Simulation summary

We ran LAK on r²SCAN geometries on a Zn atom (neighbours O at 1.91, 1.95, 2.01 and 2.12 Å; nearest metal Ga at 3.06 Å; 6.27 Å from the defect) at an O vacancy (charge +1; the missing O was bonded to 2 Ga and 1 Zn; nearest metals Ga at 1.1 Å, Zn at 2.1 Å, Ga at 2.8 Å, Ga at 3.0 Å and Ga at 3.2 Å) in glassy InGaZnO4 (remark: not checked against measurements; a learned potential made the glass; the isotropic part lacks core polarization; this form is never the stable one in HSE06) and found that its isotropic ⁶⁷Zn hyperfine coupling is 7.9 MHz, its principal ⁶⁷Zn hyperfine value (smallest in size) is 7.3 MHz, its principal ⁶⁷Zn hyperfine value (middle in size) is 7.5 MHz and its principal ⁶⁷Zn hyperfine value (largest in size) is 8.8 MHz.